DFT results

tetragonal Fe₄Co₃Pt [P4/mmm, no. 123] by DFT-PBE -> volume 12.2 Å³/atom
rhombohedral RbLiIBr [R3m, no. 160] by RPBE -> formation energy -1.44 eV/atom